DFT results

| Formula | Space group | System | Functional | net spin moment [μB per atom] |
|---|---|---|---|---|
| tetragonal Cu₄MnSe₄ | I4̄2m | at 16 GPa | DFT-r2SCAN | 0.36 |
| FeNiCu2 | I-4m2 | - | r2SCAN+SOC | 0.96 |
| Fe2Co | I4/mmm | - | DFT (LDA) | 2.30 |
| tetragonal CrFePt₂ | I4̄m2 | - | DFT-r2SCAN | 0.05 |